Calculated properties

The etch step (*N)2(*NH)SiF + H2O(g) → (*N)2SiF(OH)···*NH2 (H2O adding across the Si-N back bond (to *NH); biaxially strained by +4%) on β-Si3N4(0001) with 6.0 NH2 and 6.0 NH per nm² (1.62 nm² cell) was studied in HSE06-D3(BJ)//r²SCAN+rVV10 with a CCSD(T) cluster correction (remark: r2SCAN+rVV10 missed its lab check on barriers), where its E_act (adsorbed reactants → TS) equals 1.70 eV, its barrier height relative to the separated reactants equals 1.31 eV and its back-reaction barrier equals 0.73 eV.

The reaction SiH3Me → SiH2Me* + H* (opening one of the surface's Si-Si bonds; SiH3Me = methylsilane) on 2×1-reconstructed Si(100) with both atoms of each dimer terminated by one Cl apiece (1.18 nm² cell) was studied in rev-vdW-DF2//r²SCAN+rVV10 (remark: r2SCAN+rVV10 missed its lab check on barriers; a higher saddle may lie on the way), where its surface reaction barrier starting from the adsorbed state equals 2.06 eV and its TS energy relative to separated reactants equals 1.88 eV.

The reaction SiH4(g) + Cl* → H* + SiH3Cl(g) (exchange with a surface group; the two bonds swap partners) at a surface Ge atom on Cl/Ge(111) (1.25 nm² cell) was studied in HSE06-D3(BJ)//r²SCAN+rVV10 with a CCSD(T) cluster correction (remark: not checked against measurements), where its barrier height referenced to the adsorbed state equals 2.05 eV, its transition state energy with respect to the isolated reactants equals 1.88 eV, its reverse barrier from the adsorbed products equals 2.43 eV and its effective energy barrier including the desorption step (largest climb from any state to any later state) equals 2.05 eV.

Within ωB97M-V//r²SCAN+rVV10, the reaction C4H12NOSi* + H2 → C4H13NOSi + H* at a full inhibitor layer of bis(dimethylamino)dimethylsilane (bound by SiMe2(NMe2)2 + H* → SiC4H12N* + C2H7N; 2.3 per nm²) on hydroxylated m-ZrO₂(1̄11) with 4.5 × 10¹⁴ bridging OH/cm² (1.33 nm² cell) (remark: r2SCAN+rVV10 missed its lab check on layers' densities and losses; a higher saddle may lie on the way) is found to have a surface reaction barrier starting from the adsorbed state of 1.98 eV and a TS energy relative to separated reactants of 1.79 eV.

Within RPBE//r²SCAN+rVV10, the reaction O-H* + Ir(MeCp)(chd) → O-Ir(chd)* + MeCpH (first ligand exchange; chd = 1,3-cyclohexadiene) on α-cristobalite SiO2(101) with 4.9 single silanols per nm² (1.63 nm² cell) (remark: r2SCAN+rVV10 missed its lab check on barriers) is found to have a barrier height referenced to the adsorbed state of 1.42 eV, a transition state energy with respect to the isolated reactants of 1.72 eV, a reverse barrier from the adsorbed products of 0.37 eV and an effective energy barrier including the desorption step (largest climb from any state to any later state) of 1.72 eV.

Within HSE06-D3(BJ)//r²SCAN+rVV10 with a ωB97M-V cluster correction, the etch step (*GeH)(*Si)2SiH + HF(g) → (*Si)2SiHF + *GeH2 (HF breaking the Si-Ge dimer bond) on Si₀.₅Ge₀.₅(100)(2×1) with two H per dimer (one on each atom) (at the Si that starts bonded to H at 1.49, Si at 2.35, Si at 2.36 and Ge at 2.46 Å, whose 2.46 Å bond breaks, 1.22 nm² cell) (remark: r2SCAN+rVV10 missed its lab check on barriers; one random arrangement of the alloy) is found to have an E_act (adsorbed reactants → TS) of 1.51 eV, a barrier height relative to the separated reactants of 1.37 eV and a back-reaction barrier of 2.56 eV.

The reaction Ru(EtCp)2 → Ru(EtCp)* + EtCp* (Ru(EtCp)2 = bis(ethylcyclopentadienyl)ruthenium) on clean W(110) (1.13 nm² cell) was studied in rev-vdW-DF2//r²SCAN+rVV10 (remark: r2SCAN+rVV10 missed its lab check on barriers; a higher saddle may lie on the way; crowded by its periodic images; the adsorbed molecule has a nearly broken bond), where its surface reaction barrier starting from the adsorbed state equals 0.93 eV.

The reaction CoCp2 → C10H9Co* + H* (by C-H scission; CoCp2 = bis(cyclopentadienyl)cobalt) on bare Cu(111) (0.88 nm² cell) was studied in optB88-vdW//r²SCAN+rVV10 (remark: r2SCAN+rVV10 missed its lab check on barriers), where its surface reaction barrier starting from the adsorbed state equals 1.15 eV and its TS energy relative to separated reactants equals 0.01 eV.

The reaction ZnEt2 → ZnEt* + Et* (dissociative adsorption) on uncovered TiN(100) surface (1.16 nm² cell) was studied in r²SCAN+rVV10 (remark: this method missed its lab check on barriers), where its barrier height referenced to the adsorbed state equals 0.67 eV, its transition state energy with respect to the isolated reactants equals -0.61 eV, its reverse barrier height Eb,rev equals 0.11 eV and its overall energy barrier (largest rise from any state to a later one) equals 0.67 eV.

The reaction O-Hf(NEtMe)3* → O-Hf(NEtMe)(NMeCHMe)* + HNEtMe (hydrogen transfer between ligands; following O-H* + Hf(NEtMe)4 → O-Hf(NEtMe)3* + HNEtMe; the grafted Hf is bonded to two O of the surface) on hydroxylated monoclinic HfO2(-111), with 2.3 terminal OH and 2.3 bridging OH per nm² (1.31 nm² cell) was studied in HSE06-D3(BJ)//r²SCAN+rVV10 (remark: not checked against measurements), where its forward barrier from the beginning of the reaction path equals 1.56 eV, its reverse barrier from the adsorbed products equals 0.48 eV and its effective energy barrier including the desorption step (largest climb from any state to any later state) equals 2.31 eV.

Within RPBE//r²SCAN+rVV10, the reaction O-H* + Sn(NMe2)4 → O-Sn(NMe2)3* + HNMe2 (first ligand exchange) on hydroxylated wurtzite ZnO(0001) with 5.6 bridging OH/nm² (1.08 nm² cell) (remark: r2SCAN+rVV10 missed its lab check on barriers; the polar slab has an unscreened field) is found to have a barrier height referenced to the adsorbed state of 0.06 eV, a transition state energy with respect to the isolated reactants of 0.49 eV, a reverse barrier from the adsorbed products of 0.24 eV and an effective energy barrier including the desorption step (largest climb from any state to any later state) of 0.49 eV.

Within r²SCAN+rVV10, the reaction H2 → H* + H* (dissociative adsorption) on adsorbate-free α-Al₂O₃(0001) surface (1.37 nm² cell) (remark: this method missed its lab check on barriers) is found to have a barrier height referenced to the adsorbed state of 0.72 eV, a transition state energy with respect to the isolated reactants of 0.49 eV and a reverse barrier height Eb,rev of 0.98 eV.

Within r²SCAN+rVV10, the reaction Hhfac → hfac* + H* (by O-H scission; Hhfac = hexafluoroacetylacetone (enol)) on bare Mo(110) (1.12 nm² cell) (remark: this method missed its lab check on barriers; a lower path may exist) is found to have a surface reaction barrier starting from the adsorbed state of 0.96 eV and a TS energy relative to separated reactants of -2.69 eV.